hydroxylated monoclinic ZrO₂(1̄11) surface (4.5 bridging OH/nm²), surface Zr atom (bonded to 6 O, and to C of the adsorbate; 1.2 Å below the adsorbate-free surface's top heavy atom) beside intact adsorbed MgCp2, surface concentration Γ = 0.75 nm⁻² by r²SCAN ΔSCF on r²SCAN+rVV10 geometries (remark: its lab check passed, but had no case like this; partly dissociated, with a bond stretched by over 18%; a bond of the surface opens; less sure, as electrons probably drifted into a level that the hole pulls down; less sure for a transition metal in a compound) => Zr 3d5/2 chemical shift referenced to the substrate's own Zr 3d5/2 line 0.10 eV, final-state component of the Zr 3d5/2 CLS (referenced to the substrate line) -0.16 eV